DFT results

| compound | symmetry | case | theory | remark | result |
|---|---|---|---|---|---|
| YF₃(010) facet | - | top Y atom (originally bonded to 8 F) carrying 2 NH3, 1.66 nm² surface cell | r²SCAN+rVV10 | a state may be metastable | atoms-in-molecules (AIM) Bader charge of Y 2.40 e; total ligand charge by Bader partitioning 0.13 e; outward relaxation of the Y atom 0.94 Å; shortest bond distance from the Y atom to the surface 2.21 Å; remaining surface coordination of the Y atom, ligands excluded 5 |
| platinum silicide | #62 | free-standing [010] nanowire (d = 0.46 nm), 4 atoms/cell, cell formula Pt₂Si₂ | PBEsol on rescaled r²SCAN geometries | the relaxation wasn't fully converged; functionals differ widely on its moments; its moments gain little, and may vanish with more k-points; another spin state competes | highest atom-resolved magnetic moment 0.00 Bohr magnetons |
| amorphous InGaZnO4 of low density (5.53 g/cm³) | - | Zn atom (bonded to 5 O; to 6 O without the defect; 2.47 Å from the defect) at an O vacancy (charge +2; the missing O was bonded to 1 In, 1 Ga and 2 Zn; nearest metals Ga at 2.4 Å, In at 2.5 Å, Zn at 2.5 Å, Zn at 2.8 Å and Ga at 3.2 Å) | LAK on r²SCAN geometries | such values missed their lab check; a learned potential made the glass | ⁶⁷Zn C_Q -37.0 MHz |
| O absorbed interstitially just under the Al-terminated Al₃Ti(110) surface | - | 7 O* per cell, areal density 10.0 nm⁻², weakest-binding one moved to its minimum-energy site in the first 2.15 Å under the surface, other O* staying adsorbed | rev-vdW-DF2 | this method missed its lab check on pure metals; the layer reconstructs the surface, and other reconstructions may be lower; metastable, as a structure with another adatom moved lies lower; reference state: metastable, as a structure with one of the layer's atoms under the surface lies lower | energy with respect to surface-adsorbed O 0.10 eV |
| Mo(N(CH3)2)4 adsorbed on Mo(110) precovered with 3.4 C2H5 per nm² | - | surface cell area 1.75 nm² | rev-vdW-DF2 | this method missed its lab check on clean surfaces; an adsorbed state may be short-lived | ΔE_ads relative to the clean surface (positive = weaker adsorption) 1.66 eV |
| polar Pca2₁ phase of Hf₀.₅Zr₀.₅O₂ with 6.25 cat.% Ti | - | uniform switching with polar-spacer interchange, (111) film, ε_biax = -2%, one quasirandom Hf₁₅Zr₁₅Ti₂O₆₄ cell | r²SCAN+rVV10 | this method missed its lab check; real films switch at far lower fields | Ec (intrinsic, max. path slope, forward) 10.7 MV/cm; Ec,int from the path's maximum slope, backward direction 10.4 MV/cm |
| the gas-phase reaction SbBr3 + HF → SbFBr2 + HBr | - | - | ωB97M(2)//PBE0-D3(BJ) | not checked against measurements | reaction enthalpy at 298 K 25.3 kJ/mol |
| Si₂N₂O in non-crystalline form | - | reaction Si-O + NH3 → Si-NH2 + H-O of one molecule with one Si-O bond, at one 1.61 Å bond picked as typical, with the attacked Si bonded to 1 O and 3 N, and the leaving O to 2 Si at an angle of 163° to the bond, before the molecule comes | r²SCAN+rVV10 | a learned potential made the glass | partial charge of the attacked silicon from Bader analysis 3.12 e; Bader charge q(O) of the leaving atom -1.64 e |
| gaseous SiEtCl3 | - | name: trichloro(ethyl)silane | ωB97M-V//ωB97X-D3(BJ) | - | C 2p contribution to the orbital from which the electron is removed in vertical ionisation 41 %; Cl 3p contribution to the orbital from which the electron is removed in vertical ionisation 41 %; H 1s contribution to the orbital from which the electron is removed in vertical ionisation 10 %; root-mean-square orbital radius r_rms of the electron removed by vertical ionization 2.2 Å |
| H-covered 2×2 InP(001) surface | - | neutral Mg atom on In's site, 1 H atom per dimer, A_cell = 1.39 nm² | HSE06-D3(BJ)//r²SCAN+rVV10 | r2SCAN+rVV10 missed its lab check; a carrier lies partly on the slab's underside; its electronic state is in doubt | segregation energy from the tenth atomic layer to the second atomic layer (negative if favourable) -0.32 eV; segregation energy from the tenth atomic layer to the fourth atomic layer (negative if favourable) -0.28 eV; segregation energy from the tenth atomic layer to the sixth atomic layer (negative if favourable) -0.05 eV; segregation energy from the tenth atomic layer to the eighth atomic layer (negative if favourable) -0.03 eV |
| one Ir atom on a perfect, vacancy-free 1T-SnS₂ ML sheet (freestanding) | - | - | HSE06+rVV10 on r²SCAN+rVV10 geometries | the same calculation in r2SCAN+rVV10 missed its lab check | E_ads at the most favorable site, referenced to the isolated atom, positive for binding 5.38 eV; ETS − E_free atom for penetration through the sheet -3.68 eV |
| freestanding (112)-oriented tetragonal Hf₀.₅Zr₀.₅O₂ (P42/nmc) thin film with a thickness of 12 cation layers | - | Miller indices referred to a 3.6 × 3.6 × 5.2 Å cell, alternating Hf and Zr planes, clean surface | r²SCAN+rVV10 | not checked against measurements | bulk energy of the parent phase with respect to monoclinic P21/c bulk 94.9 meV per cation |
| BCl₃ on fluorinated r-SnO₂(110) with terminal and bridging F densities of 4.7 and 4.7 nm⁻² | - | coverage 0.78 per nm², reacted: split into BFCl2 (with F from the surface, unbound) and Cl (on Sn), 1 B-Cl bond opened | ωB97M-V//r²SCAN+rVV10 | not checked against measurements; depends on the slab's thickness; other products may be lower | reactive adsorption energy relative to the gas-phase molecule (negative = exothermic) -1.32 eV |
| tetragonal BaTiO3 | P4mm | interstitial Cl | DD-RSH-CAM | the perfect host is probably unstable at 0 K; a lower state may be missing; the guest may have taken a host atom's site; this method missed its lab check | (1−/1+) level relative to the valence band maximum 3.04 eV; (1−/1+) level's depth below the conduction band minimum 1.31 eV |
| initially clean α-MoO₃(010) surface after adsorption of 7.0 HF molecules per nm² | - | 1.29 nm² surface cell | r²SCAN+rVV10 | a rebuilt layer, which a real surface needn't reach; the slab may be too thin | energy of the highest occupied electronic state in the slab's upper half, with the vacuum level at zero -8.55 eV; CBM of the slab's upper half vs. vacuum -5.93 eV |
| fragmentation of surface-bound SiHN(C(CH₃)(NCH(CH₃)₂))(CH(CH₃)₂) into the adsorbates N,N'-diisopropylacetamidinate and SiH on the nickel/silicon-terminated (111) face of NiSi | - | iPr-amd: N,N'-diisopropylacetamidinate | harmonic transition-state theory on optB88-vdW//rev-vdW-DF2 | the same calculation in rev-vdW-DF2 missed its lab check on barriers; the saddle has no imaginary mode on a rigid slab | log10(k_rev/s⁻¹) at 300 °C, per site at unit coverages 1.4 |
| gas-phase reaction Zr(N(CH3)2)4 + cyclo[NHSiH2NHSiH2] → Zr(cyclo[NSiH2NHSiH2])(N(CH3)2)3 + HN(CH3)2 | - | second reactant: a molecular model of a silazane ring of two Si; surface modeled: silicon nitride | transition-state theory with Eckart tunneling on PW6B95-D3(BJ)//ωB97X-D3(BJ) | not checked against measurements; a structure keeps a stray imaginary mode; overstated, as the saddle lies below the reactants | decadic logarithm of the reaction rate constant in cm³ per molecule per second at 100 °C in the high-pressure limit -15.7; decadic logarithm of the reaction rate constant in cm³ per molecule per second at 200 °C in the high-pressure limit -15.7; decadic logarithm of the reaction rate constant in cm³ per molecule per second at 300 °C in the high-pressure limit -15.6; decadic logarithm of the reaction rate constant in cm³ per molecule per second at 400 °C in the high-pressure limit -15.6 |
| amorphous In-Ga-Zn-O (In:Ga:Zn = 1:1:2) | - | O atom (neighbours Ga at 1.88 Å (which has 4 O), Zn at 1.88 Å (3 O), Zn at 2.02 Å (4 O); 3.17 Å from the defect) at an O vacancy (charge +1; the missing O was bonded to 3 In and 1 Zn; nearest metals In at 2.0 Å, Zn at 2.0 Å, In at 2.4 Å, In at 2.8 Å and Zn at 3.7 Å) | HSE06 on r²SCAN geometries | a learned potential made the glass; this form is never the stable one in HSE06 | s contribution to the local spin moment in the PAW sphere 0.006 electrons; p-orbital spin population in the atom's PAW sphere 0.049 electrons |
| CuCl(ads) on θ-CuAl₂(001) (Al-term., 5.5 Cl/nm² preadsorbed) | - | surface cell area 1.46 nm² | r²SCAN+rVV10//rev-vdW-DF2 | the same calculation in rev-vdW-DF2 missed its lab check on clean surfaces; the layer rearranges into a higher form than its reference, and a lower one may exist; an adsorbed state may be short-lived | ΔE_ads relative to the clean surface (positive = weaker adsorption) 0.82 eV |
| zirconium-doped wurtzite AlN (6.25% of the cation sites) with 2.08% compensating cation vacancies | - | (0001) film, in-plane biaxial strain -1%, a single quasi-random Al₄₄Zr₃N₄₈ configuration | r²SCAN+rVV10 | not checked against measurements | basal-plane static dielectric constant at fixed strain 8.22; ε33^S (static) 11.61 |
| hydroxylated (0001) surface of wurtzite ZnO with 5.6 bridging OH groups per nm² | - | C atom (in C2H5O3Zn; bonded to 2 H, O and C) of the adsorbed product of the step O-ZnEt* + O3 → O-Zn(OOOEt)* (earlier: ZnEt2 binds at O-H and loses Et as C2H6), at a coverage of 0.92/nm² | PBEsol ΔSCF on r²SCAN+rVV10 geometries | its lab check passed, but had no case like this; the slab has an unscreened polarization field; the slab's own field lowers the top's lines by roughly 0.2 eV against the substrate's; the product may have lower forms | BE(C 1s) relative to E_vac of the surface prior to adsorption (single-line experimental calibration) 289.71 eV |
| the aqueous cleavage of the In-O bond of [In(OH)3-OSi(OH)3]⁻ (a cluster model of a silicate of In) by H3PO4 | - | 3 further explicit waters, etchant at 1 mol/L, a path on which the metal first binds the new group | PBE0-D3(BJ)/SMD//B3LYP-D4 | this method missed its lab check; includes the metal's uptake of water; the metal may hold too few waters; forms with a further bridge, which can be much lower, were left out | Gibbs free energy of the reactant complex relative to the separated reactants at 25 °C -56.2 kJ/mol; free energy of intermediate 1 (bond not yet cleaved, new ligand other than water bound to the metal) at 25 °C with respect to the separated reactants -63.9 kJ/mol; G(TS2) − G(separated reactants) for H transfer at 25 °C -57.0 kJ/mol; ΔG of the second intermediate vs. separated reactants (bond intact, new ligand other than H2O on the metal, 25 °C) -53.5 kJ/mol; free energy of the third transition state (In-O bond breaking) with respect to the isolated reactants at 25 °C -33.9 kJ/mol; ΔG(separated reactants → product complex) at 25 °C -48.8 kJ/mol |
| the gas-phase reaction SiH2Br2 → SiH2Br + Br | - | - | a collision-limit estimate on PBE0-D3(BJ) | not checked against measurements | common logarithm of an upper bound on the high-pressure-limit rate constant in s⁻¹ at 200 °C -24.4; common logarithm of an upper bound on the high-pressure-limit rate constant in s⁻¹ at 300 °C -17.2; common logarithm of an upper bound on the high-pressure-limit rate constant in s⁻¹ at 400 °C -12.1 |
| a-Al₂O₃ with 7.2 F atoms/nm² | - | etch step *AlF2 + *O + HF(g) + H2O(g) → *AlF2-F + *O-H + H2O(g) (HF splitting its H-F bond over AlF2 and O, with H2O as the proton's relay), starting site geometry: one Al bound to F (1.65 Å), F (1.72 Å), O (1.79 Å) and O (1.82 Å), cell area: 1.11 nm² | r²SCAN+rVV10 | not checked against measurements; one patch of a glass that a learned potential made; one site of one small amorphous model; other bonds change too; the surface is metastable, as it has a lower form | reaction energy from separated reactants to separated products -0.66 eV; reaction energy ΔE at the most favourable site found (isolated reactants to isolated products) -2.09 eV; reaction energy from separated reactants to adsorbed products -1.82 eV |